First-principles data

formula, space group, case, theory, remark, result, experimental value
HfVS2Te2, #187, -, r2SCAN+rVV10, -, density of states within about 0.2 eV of the Fermi level 0.339 states/eV per atom; spin polarisation near the Fermi level -5.37 %; largest spin moment on one atom 1.293 μB, -
In3TiRh4, #123, -, hybrid DFT (HSE06), without LO-TO splitting, highest zone-center phonon frequency 245 cm⁻¹, -
WCdInF6, #149, -, vdW-DF-cx, "doubtful: the cells may be in different spin or electronic states, so their differences needn't come from the stated change", volume 20.0 Å³ per atom, -
Si5C3, #160, uniaxial strain ε = +1% along [0001], DFT (r2SCAN), -, volume 12.5 Å³ per atom, -
SrPtNi, #74, -, DFT (r2SCAN), -, formation energy -0.50 eV per atom, -
MnFe2Al, #225, -, PBEsol+SOC, not the ground state, net magnetic moment 1.26 μB per atom, saturation moment per atom 0.395 μB (L2_1)
NiAgSn, #139, -, DFT (r2SCAN), -, density of states within about 0.2 eV of the Fermi level 0.637 states/eV per atom, -
Au2AgZn, #99, -, PET-MAD-S 1.6 (machine-learned potential), doubtful: it relaxed to a cell whose proportions differ from the given one's by over 8%, bulk modulus 102 GPa, -